TaCo3Al2 (P4/mmm) | HSE (remark: doubtful: it includes the strain energy of another functional's geometry) | energy of formation -0.3 eV per atom
Sn3Se2Te (P2/m) | LAK (remark: doubtful: it includes the strain energy of another functional's geometry) | energy of formation -0.2 eV per atom
ordered In0.875Al0.125Sb (Pmm2) | GGA-PBEsol | energy of formation 0.0 eV per atom
CrPt3S8 (C2/m) | BEEF-vdW (remark: doubtful: it includes the strain energy of another functional's geometry) | energy of formation -0.4 eV per atom
AlInTa2O8 (Cm) | GGA-PBEsol | energy of formation -2.7 eV per atom
Pt3HgMgSi (R3m) | PET-OMAD-S (machine-learned potential) | energy of formation -0.6 eV per atom
NiFe5Mn2 (P4mm) | HSE (remark: doubtful: it includes the strain energy of another functional's geometry) | energy of formation 0.3 eV per atom
IrMoTaMn (F-43m) | WC | energy of formation -0.2 eV per atom
GaAl2Co4Mn (Pmmm) | GGA-PBEsol | energy of formation -0.4 eV per atom
IrPdSi (P4/nmm) | HSE (remark: doubtful: it includes the strain energy of another functional's geometry) | energy of formation -0.5 eV per atom
Al2MgGeO6 (R3) | optPBE-vdW | energy of formation -2.8 eV per atom
Zn7S5SeTe (R3m) | PET-OMat-S (machine-learned potential) | energy of formation -0.7 eV per atom
PbHgSe (P3m1) | RPA@r²SCAN (remark: doubtful: it includes the strain energy of another functional's geometry) | energy of formation -0.3 eV per atom
Co6FeMn5 (Cmmm) | MACE-MPA-0 (machine-learned potential) | energy of formation 0.0 eV per atom
barium titanium selenide (P3m1) | LAK | energy of formation -1.3 eV per atom
Cd3Pb3S2Se4 (P3m1) | LDA (remark: doubtful: it includes the strain energy of another functional's geometry) | energy of formation -0.4 eV per atom
RuPt4NiGe4 (Amm2) | HSE | energy of formation -0.5 eV per atom
ordered Ba1.5Sr0.5SiO4 (Amm2) | LAK (remark: doubtful: it includes the strain energy of another functional's geometry) | energy of formation -2.9 eV per atom
TiCa2Se4 (Cmmm) | r²SCAN | energy of formation -1.8 eV per atom
Al4In2As5Sb (P3m1) | r²SCAN | energy of formation -0.4 eV per atom
Ir2PtAl3 (Cmmm) | OFR2 (remark: doubtful: it includes the strain energy of another functional's geometry) | energy of formation -0.9 eV per atom
arsenic pentaselenide (C2/m) | rev-vdW-DF2 | energy of formation 0.0 eV per atom
GaSr2Te4 (P2_1/m) | HSE (remark: doubtful: it includes the strain energy of another functional's geometry) | energy of formation -1.2 eV per atom
ordered AgPdSb0.5As0.5 (P4mm) | r²SCAN | energy of formation -0.1 eV per atom
RhCuI6 (C2/m) | PET-MAD-S 1.6 (machine-learned potential) (remark: doubtful: it includes the strain energy of another functional's geometry) | energy of formation -0.3 eV per atom
molybdenum disulphide (P6_3mc) | PET-OMAD-S (machine-learned potential) (remark: doubtful: it includes the strain energy of another functional's geometry) | energy of formation -0.7 eV per atom [experiment: MoS2 (P63/mmc): formation enthalpy = -275.31 kJ/mol (298 K)]
Cd2Hg3S2Te3 (Cm) | GGA-PBEsol | energy of formation -0.3 eV per atom
Mn3Fe3Ga2 (Pmmm) | r²SCAN-L (remark: doubtful: it includes the strain energy of another functional's geometry) | energy of formation -0.1 eV per atom
Al2Co2IrFeTi2 (P-4m2) | r²SCAN (remark: doubtful) | energy of formation -0.7 eV per atom
Zr2Nb2CN3 (Imm2) | SevenNet-l3i5 (machine-learned potential) | energy of formation -0.9 eV per atom
C2HgN2Te2 (Cmce) | LDA (remark: doubtful: it includes the strain energy of another functional's geometry) | energy of formation 0.7 eV per atom
Ag4Nb (C2/m) | GGA-PBEsol | energy of formation 0.3 eV per atom